[r²SCAN] Hf2Se3 (C2/m): density of states within about 0.2 eV of the Fermi level = 0.429 states/eV per atom, shear modulus (Hill average) = 45.11 GPa, Young's modulus (Hill average) = 112.8 GPa, Poisson's ratio (Hill average) = 0.251, longitudinal speed of sound in a polycrystal = 3.936 km/s, transverse speed of sound in a polycrystal = 2.270 km/s